Within r2SCAN+rVV10, tetragonal Pb3ZnO4 (P4mm) (+1% uniaxial strain along [100], other dimensions held) is found to have a hole mass (harmonic mean over directions) of 1.741 m_e, an energy relative to the unstrained cell of 0.534 meV/atom and a uniaxial stress, positive in tension of 1.051 GPa.

Within WC, tetragonal SnZrBa2O6 (P4/mmm) (+1% uniaxial strain along [100], other dimensions held) is found to have a hole mass (harmonic mean over directions) of 1.361 m_e, an energy relative to the unstrained cell of 1.312 meV/atom and a uniaxial stress, positive in tension of 2.832 GPa.